With PET-MAD-S 1.6 (machine-learned potential), we obtain for ScAgNa2F6 [Fm-3m] (remark: without LO-TO splitting) a highest optical phonon frequency at Γ of 570 cm-1.
With PET-OMat-S (machine-learned potential), we obtain for Pb2ZrTiO6 [I4mm] (+0.75% biaxial strain in the (001) plane) an E_strain of 0.610 meV/atom and a half-trace of the in-plane stress tensor (compression negative) of 1.003 GPa.
Calculations on SnGeS3Se [P1] (+3% biaxial (001) strain at constant perpendicular cell length) with LDA yield an E_strain of 5.423 meV/atom and a half-trace of the in-plane stress tensor (compression negative) of 1.076 GPa.
Calculations on GeSi3C6 [R3m] (P = 1 GPa) with GFN1-xTB (tight binding) yield a computed energy band gap of 0.00 eV.
With GGA-PBEsol, we obtain for a 2D slab of MoSSe (biaxially strained in plane by -2%) (remark: without LO-TO splitting) a highest optical phonon frequency at Γ of 450 cm-1.
With GGA-PBEsol, we obtain for MnCdSe2 [Cm] (+2.25% [001] uniaxial strain) (remark: doubtful) a reciprocal of the direction-averaged inverse hole effective mass of 0.656 m0.
Calculations on NbVO5 [Cm] (+1.6% biaxial strain in the (001) plane, other dimensions held) with GGA-PBEsol yield a reciprocal of the direction-averaged inverse hole effective mass of 2.148 m0, an E_strain of 7.592 meV/atom and a half-trace of the in-plane stress tensor (compression negative) of 6.110 GPa.
Calculations on Al3Ga [C2/m] (-3% (001) biaxial strain) with GGA-PBE yield an a of 9.338 Å, a b-axis lattice constant of 2.848 Å, a lattice constant c of 5.150 Å, a D_calc of 3.699 g/cc, a mean NN distance of 2.830 Å and a shortest Al–X distance (X in the first shell) of 2.826 Å.
With MACE-MPA-0 (machine-learned potential), we obtain for TiWC2 [Pmm2] a cell volume per atom of 10.5 A^3/atom.
Calculations on Ag5Pd5EuK [Cmm2] with GGA-PBEsol yield a D_calc of 9.105 g/cc, a mean NN distance of 2.790 Å, an a of 5.426 Å, a b-axis lattice constant of 9.492 Å, a lattice constant c of 8.941 Å and an average Ag-site bond length (first coordination sphere) of 2.737 Å.
With MACE-MPA-0 (machine-learned potential), we obtain for CaNbO2S [P4/mmm] (on the lattice of SrNbO2S) a C44 of 11.43 GPa and a Poisson's ratio (Voigt–Reuss–Hill average) of 0.352.
Calculations on Mo4SSe5Te2 [P3m1] (+0.8% (0001) biaxial strain) with GLLB-SC yield a computed energy band gap of 0.54 eV.
Calculations on Sn3GeO8 [C2/m] (+1% (001) biaxial strain) with GGA-PBEsol yield an a of 9.405 Å, a b-axis lattice constant of 6.340 Å, a lattice constant c of 4.652 Å, a D_calc of 6.665 g/cc, a mean NN distance of 1.974 Å and a shortest Ge–X distance (X in the first shell) of 1.931 Å.
With rigid-ion Morse (force field), we obtain for cubic strontium titanate [Pm-3m] (-0.5% (001) biaxial strain) an E_strain of 0.492 meV/atom and a half-trace of the in-plane stress tensor (compression negative) of -1.316 GPa.
Calculations on AlNaSi2O6 jadeite (+1.5% (001) biaxial strain) with mBJ yield an average electron effective mass of 0.49 m0.
Calculations on Ti3WO8 [C2/m] with r²SCAN yield a cell volume per atom of 10.7 A^3/atom.